First-principles data

1. NbSiAs [#129]: r²SCAN compression modulus 159 GPa
2. silver(I) molybdate (Ag2MoO4) [#63]: r2SCAN+rVV10 compression modulus 65 GPa